otherwise H-saturated Ge(110), reaction GaCl3(g) → GaCl2* + Cl* (dissociative adsorption) at two bonded surface atoms (bare Ge and bare Ge), A = 1.36 nm² per surface cell / r2SCAN+rVV10 / length of the new Ga-Ge bond in the product: 2.41 Å / length of the new Cl-Ge bond in the product: 2.20 Å
otherwise H-covered Si(001)-2×1, reaction GaCl3(g) → GaCl2* + Cl* (dissociative adsorption; GaCl2 goes to the Ge atom and Cl to the Si atom) at neighbouring atoms of two dimers in one row (bare Si and bare Ge), 2.36 nm² cell / r2SCAN+rVV10 / length of the new Ga-Ge bond in the product: 2.41 Å / length of the new Cl-Si bond in the product: 2.12 Å